Calculated properties

Crystal  Symmetry  System  Method  Remark  Hole effective mass m_h* harmonically averaged over directions [m_0]
hexagonal BN  P-6m2, #187  uniaxially strained by +1% along [1-100]  HLE16  doubtful  1.190
UO2H2  R-3m  -  rVV10  doubtful  0.818
CsCl-type SrO  -  under an applied pressure of 5 GPa  TASK  doubtful  0.694
orthorhombic barium strontium titanium oxide Ba5SrTi4O14  Amm2, #38  under an applied pressure of 4.5 GPa  LAK  doubtful  1.418